- ZrOSe [P4/nmm], on the lattice of ZrOS: r2SCAN mean nearest-neighbour (NN) spacing 2.376 Å, average of the 13 shortest interatomic distances from the Se site 2.924 Å
- chalcopyrite MgSiP2 [I-42d], +3% uniaxial strain along [100], other dimensions held: r2SCAN mean nearest-neighbour (NN) spacing 2.343 Å, shortest center-to-vertex distance in the Si coordination polyhedron 2.264 Å, distance from silicon to the furthest atom in its first coordination sphere 2.273 Å
- Sb3GaN2As2 [Amm2], on the lattice of In3GaN2As2: r2SCAN mean nearest-neighbour (NN) spacing 2.236 Å, average of the 2 shortest interatomic distances from the Sb site 2.187 Å
- Nb2GaC MAX phase, +1.5% biaxial strain in the (0001) plane, other dimensions held: r2SCAN mean nearest-neighbour (NN) spacing 2.363 Å, shortest center-to-vertex distance in the C coordination polyhedron 2.201 Å, distance from carbon to the furthest atom in its first coordination sphere 2.201 Å
- Mg2ZnO3 [P-3m1], on the lattice of Mg2CdO3: r2SCAN mean nearest-neighbour (NN) spacing 2.185 Å, average of the 6 shortest interatomic distances from the Zn site 2.212 Å
- Al2PSb [P3m1], +3% uniaxial strain along [11-20], other dimensions held: r2SCAN mean nearest-neighbour (NN) spacing 2.467 Å, shortest center-to-vertex distance in the P coordination polyhedron 2.391 Å, distance from phosphorus to the furthest atom in its first coordination sphere 2.509 Å
- ScTiV2P2 [I4mm], on the lattice of ScZrV2P2: r2SCAN mean nearest-neighbour (NN) spacing 2.583 Å, average of the 13 shortest interatomic distances from the Ti site 2.963 Å
- TiAgAu [I4mm], on the lattice of TiPtAu: PBEsol mean nearest-neighbour (NN) spacing 2.743 Å, average of the 14 shortest interatomic distances from the Ag site 2.936 Å